{"compound": "Co₃Ir₂", "space_group": "R-3m", "system": "193Ir Mössbauer spectrum", "method": "r2SCAN", "δIS (Ir, rel. to Ir metal) [mm/s]": 0.72}
{"compound": "La₄Ni₃Cu", "space_group": "Pmm2", "method": "r2SCAN", "DOS(EF) [per eV per atom]": 0.90}
{"compound": "Zr₄GaSi", "space_group": "P4/mcc", "method": "r2SCAN", "n(Zr 4d) per atom summed over filled states": 3.1, "band center ε_4d − EF of occupied Zr states [eV]": -1.22, "n(Ga 4s) per atom summed over filled states": 1.1, "band center ε_4s − EF of occupied Ga states [eV]": -6.34, "n(Ga 4p) per atom summed over filled states": 2.5, "band center ε_4p − EF of occupied Ga states [eV]": -2.01}
{"compound": "NiZn5", "space_group": "P-62m", "method": "r2SCAN", "small-sphere absorption in water over the 400–700 nm range [μm²/μm³]": 11, "small-sphere absorption in water over the 700–1350 nm range [μm²/μm³]": 4.9}
{"compound": "C₁₀H₁₄BrN₃O₂", "space_group": "Cc", "method": "r²SCAN+rVV10", "n(N 2p) per atom summed over filled states": 3.5, "centroid of the occupied N 2p PDOS (E_VBM = 0) [eV]": -5.46, "n(Br 4p) per atom summed over filled states": 5.7, "centroid of the occupied Br 4p PDOS (E_VBM = 0) [eV]": -0.74}
{"compound": "Mn₄Au₂CN", "space_group": "P-3m1", "method": "r2SCAN", "net magnetic moment μ [μB per atom]": 0.00}
{"compound": "BaAg₆Si₂", "space_group": "P4/mmm", "method": "r2SCAN", "n(Ba 5p) per atom summed over filled states": 6.0, "band center ε_5p − EF of occupied Ba states [eV]": -13.34, "n(Ag 4d) per atom summed over filled states": 9.8, "band center ε_4d − EF of occupied Ag states [eV]": -4.95, "n(Si 3p) per atom summed over filled states": 3.5, "band center ε_3p − EF of occupied Si states [eV]": -2.80}
{"compound": "Mn₃Ir", "space_group": "P6₃/mmc", "method": "r2SCAN", "small-sphere absorption in water over the 400–700 nm range [μm²/μm³]": 12, "small-sphere absorption in water over the 700–1350 nm range [μm²/μm³]": 4.4}
{"compound": "Nd₂Mn₃Cu₉P₇", "space_group": "P-6", "method": "r2SCAN", "Im ε_inter at ħω = 3 eV": 15, "Im ε_inter at ħω = 5 eV": 8.4}
{"compound": "CaAgSn₂Te₄", "space_group": "P2/m", "method": "r²SCAN+rVV10", "ΔEf [eV atom⁻¹]": -0.59}
{"compound": "Rb₃KRu₂O₈", "space_group": "P-3m1", "method": "HSE06", "calculated band gap [eV]": 2.63}
{"compound": "Hf2WCr3", "space_group": "R-3m", "method": "r2SCAN", "average partial charge on hafnium by Bader partitioning [e]": 1.33, "average partial charge on tungsten by Bader partitioning [e]": -1.48, "average partial charge on chromium by Bader partitioning [e]": -0.39}
{"compound": "SbS2", "space_group": "P21", "method": "r²SCAN+rVV10", "ΔEf [eV atom⁻¹]": -0.24}
{"compound": "Mg₁₀ZnIn₆", "space_group": "P-31m", "method": "r2SCAN", "hyperbolic window width [eV]": 0.00, "⟨ε2^inter⟩ (800–2500 nm)": 63}
{"compound": "ZrTi2", "space_group": "Cmcm", "method": "r2SCAN", "bulk modulus [GPa]": 90}
{"compound": "Ni₃Pt₂Zn₄", "space_group": "C2/m", "method": "r2SCAN", "ρλ along the worst axis [×10⁻¹⁶ Ω m²]": 13.2}
{"compound": "Ca2ZnAsP", "space_group": "Cmc21", "method": "r2SCAN", "n(P 3p) per atom summed over filled states": 4.9, "centroid of the occupied P 3p PDOS (E_VBM = 0) [eV]": -2.17}
{"compound": "Pd₁₂AlSb₃", "space_group": "P4/mmm", "method": "r2SCAN", "volume [Å³/atom]": 15.8}
{"compound": "LaRhSn₅", "space_group": "P4/mmm", "method": "r2SCAN", "λ at the reflectance dip [nm]": 440, "R at the reflectance dip [%]": 60}
{"compound": "RbKCdF₄", "space_group": "I4mm", "method": "r²SCAN shifted to the HSE06 gap", "n(0)": 1.45, "ε_inf": 2.09, "refractive index at a wavelength of 589 nm": 1.45, "birefringence in the long-wavelength limit": 0.004, "Δn at 589 nm": 0.004, "νd": 80}
{"compound": "Pt₄Zn₅Ga₂", "space_group": "P2/m", "method": "r2SCAN", "shortest Pt–Ga distance [Å]": 2.54, "shortest Pt–Zn distance [Å]": 2.59}
{"compound": "Mg₅Au", "space_group": "Cmcm", "method": "r2SCAN", "Re(ε) at 633 nm": -25, "imaginary permittivity ε″ at 633 nm": 13}
{"compound": "neodymium tantalate", "space_group": "P2/c", "method": "r2SCAN", "remark": "4f levels left out", "calculated smallest direct band-gap energy Eg,dir [eV]": 4.84, "calculated band gap including spin-orbit coupling [eV]": 4.44, "calculated lowest direct energy gap with spin–orbit effects [eV]": 4.79}
{"compound": "La₂Au₃Sn₆", "space_group": "I4mm", "method": "r2SCAN", "ΔEf [eV atom⁻¹]": -0.53}